Computed values

formula & space group & system & theory & remark & formation enthalpy [eV] \\
\hline
trigonal TiTaNb₂N₄ & P3m1 & neutral vacant N site (Va_N) (next to 3 Ta and 3 Ti), 32-atom supercell at +1.5% equibiaxial strain parallel to (0001), pure elements as reservoirs & DFT-PBE & doubtful: it includes the strain energy of another functional's geometry & 2.82 \\
Mo2SeTe3 & P21/m & neutral Se vacancy, 24-atom cell, from the pure elements & vdW-DF2 & doubtful: it includes the strain energy of another functional's geometry & 2.20 \\
rhombohedral Ni₄AgCuSn₂ & R-3m & neutral Ni-on-Cu antisite defect (Ni_Cu), 32 atoms per supercell, pure elements as reference & DFT-PBEsol & - & 0.06 \\
Hf2IrPtSi2 & Pmc21 & neutral Si vacancy (site 2 of 2), 24-atom cell, from the pure elements & PET-MAD-S 1.6 (machine-learned potential) & - & 2.59 \\
Ti5V3Si8 & Cmmm & neutral Si vacancy (next to 4 Si, 6 Ti and 2 V), 32-atom cell, from the pure elements & DFT (LDA) & doubtful: it includes the strain energy of another functional's geometry & 2.31 \\
trigonal GeSi₇C₄ & P3m1 & neutral vacant Si site (Va_Si) (site 6 of 7), 36 atoms per supercell, pure elements as reference & r2SCAN+rVV10 & doubtful: it includes the strain energy of another functional's geometry & -2.14 \\
hexagonal In₂GaAlO₆ & P-6m2 & neutral vacant In site (Va_In), 30 atoms per supercell, pure elements as reference & LAK & doubtful: it includes the strain energy of another functional's geometry & 9.89 \\
tetragonal Ti₂HfCN₂ & I4/mmm & neutral Ti-on-Hf antisite defect (Ti_Hf), 30 atoms per supercell, pure elements as reference & DFT-r2SCAN & - & -0.31 \\
NbP & I41md & neutral Nb interstitial, 36-atom cell, P-rich & DFT-r2SCAN & - & 8.37 \\
cubic MgZnAl₄O₈ & F-43m & neutral vacant O site (Va_O) (next to 3 Al and 1 Zn), 28 atoms per supercell, pure elements as reference & SevenNet-l3i5 (machine-learned potential) & - & 6.24 \\
hexagonal BaTiSi₃O₉ & P-6c2 & neutral Li interstitial defect (Liᵢ), 28 atoms per supercell, pure elements as reference & DFT-r2SCAN & - & -0.26 \\
rhombohedral Sb2Se3 & R-3m & neutral Li interstitial, 35-atom cell, Se-rich & SevenNet-l3i5 (machine-learned potential) & doubtful: it includes the strain energy of another functional's geometry & -1.21 \\